Calculated properties

At the r2SCAN+rVV10 level, the etch step *HfF2 + HF(g) → *HfF2-F + H (on 1 O) (HF splitting its H-F bond) on fluorinated monoclinic HfO2(001), with 7.6 bridging F per nm² (1.06 nm² cell) (remark: the surface is metastable, as it has a lower form) shows a length of the newly formed Hf-F bond in the product of 1.92 angstrom.